{"compound": "hexagonal titanium niobium germanide (TiNbGe)", "space_group": "P6̄2m", "system": "neutral Ge-site vacancy (9-fold site), vs. pure elements, 27 atoms/cell", "method": "r²SCAN", "defect formation energy [eV]": 3.21}
{"compound": "orthorhombic Na₂LiLu₃Rh₃Sb₃", "space_group": "Imm2", "method": "PBEsol", "energy of formation [eV/atom]": -0.64}
{"compound": "Au2In2Bi", "space_group": "Cmc21", "system": "(100) surface, 8.6 Å film", "method": "r²SCAN", "density of states within about 0.2 eV of the Fermi level [states/eV per atom]": 0.354}
{"compound": "WO3", "space_group": "Pm-3m", "system": "Au substituting for W, 1 in 8", "method": "PBEsol", "remark": "doubtful", "net spin moment of the cell [μB]": 0.314, "largest spin moment on one atom [μB]": 0.025}